DFT results

Crystal & Case & Functional & Remark & Result \\
\hline
bare Si(100), with buckled dimers (p(2×2)) & reaction SiH2Cl2 → SiH2Cl* + Cl* (dissociative adsorption), 1.18 nm² cell & transition-state theory on HSE06-D3(BJ)//r2SCAN+rVV10 & r2SCAN+rVV10 missed its lab check on barriers; a barrierless path may exist & log10 reaction rate (s⁻¹ per free site, from the gas, 1 Torr, 400 °C) 4.3; log10 of the rate constant (s⁻¹) for reaction from the adsorbed state at 100 °C 11.2; log10 of the rate constant (s⁻¹) for reaction from the adsorbed state at 200 °C 11.3; log10 of the rate constant (s⁻¹) for reaction from the adsorbed state at 300 °C 11.4; log10 of the rate constant (s⁻¹) for reaction from the adsorbed state at 400 °C 11.4 \\
(101) surface of α-cristobalite SiO₂ with 4.9 Q³ silanols per nm² & reaction O-H* + SiHMe3 → O-SiMe3* + H2 (first ligand exchange), 1.63 nm² cell & transition-state theory on r2SCAN+rVV10 & this method missed its lab check on barriers & log10 reaction rate (s⁻¹ per free site, from the gas, 1 Torr, 100 °C) -14.4; log10 reaction rate (s⁻¹ per free site, from the gas, 1 Torr, 200 °C) -11.2; log10 reaction rate (s⁻¹ per free site, from the gas, 1 Torr, 300 °C) -9.0; log10 reaction rate (s⁻¹ per free site, from the gas, 1 Torr, 400 °C) -7.5; log10 of the rate constant (s⁻¹) for reaction from the adsorbed state at 100 °C -8.7; log10 of the rate constant (s⁻¹) for reaction from the adsorbed state at 200 °C -4.4 \\
H-passivated Ge(100)-(2×1), each dimer atom bonded to one H & reaction Ge-H* + BCl3 → Ge-Cl* + BHCl2 (ligand's swap with surface hydrogen), 1.28 nm² cell & transition-state theory on RPBE//r2SCAN+rVV10 & not checked against measurements & base-10 logarithm of the per-site rate (s⁻¹, per free site) of barrier crossing from the gas at 1 Torr and 100 °C -12.0; base-10 logarithm of the per-site rate (s⁻¹, per free site) of barrier crossing from the gas at 1 Torr and 200 °C -9.2; base-10 logarithm of the per-site rate (s⁻¹, per free site) of barrier crossing from the gas at 1 Torr and 300 °C -7.3; base-10 logarithm of the per-site rate (s⁻¹, per free site) of barrier crossing from the gas at 1 Torr and 400 °C -5.9 \\
β-phase Si₃N₄(0001) at coverages of 6.0 NH₂ nm⁻² and 6.0 NH nm⁻² & reaction N-H* + SiH3Me → N-SiH2Me* + H2 (first ligand exchange), 1.50 nm² cell & transition-state theory on HSE06-D3(BJ)//r2SCAN+rVV10 with a ωB97M-V cluster correction & r2SCAN+rVV10 missed its lab check on barriers & log10 reaction rate (s⁻¹ per free site, from the gas, 1 Torr, 100 °C) -13.7; log10 reaction rate (s⁻¹ per free site, from the gas, 1 Torr, 200 °C) -10.4; log10 reaction rate (s⁻¹ per free site, from the gas, 1 Torr, 300 °C) -8.2; log10 reaction rate (s⁻¹ per free site, from the gas, 1 Torr, 400 °C) -6.7; log10 of the rate constant (s⁻¹) for reaction from the adsorbed state at 100 °C -8.0; log10 of the rate constant (s⁻¹) for reaction from the adsorbed state at 200 °C -4.0 \\
hydroxylated α-Al₂O₃(0001) slab carrying 15.3 bridging OH groups per square nanometre & reaction O-H* + GeCl4 → O-GeCl3* + HCl (first ligand exchange), 1.37 nm² cell & transition-state theory on HSE06-D3(BJ)//r2SCAN+rVV10 & r2SCAN+rVV10 missed its lab check on barriers & log10 reaction rate (s⁻¹ per free site, from the gas, 1 Torr, 100 °C) 1.0; log10 reaction rate (s⁻¹ per free site, from the gas, 1 Torr, 200 °C) 1.0; log10 reaction rate (s⁻¹ per free site, from the gas, 1 Torr, 300 °C) 1.1; log10 reaction rate (s⁻¹ per free site, from the gas, 1 Torr, 400 °C) 1.1; log10 of the rate constant (s⁻¹) for reaction from the adsorbed state at 100 °C 4.5; log10 of the rate constant (s⁻¹) for reaction from the adsorbed state at 200 °C 6.1 \\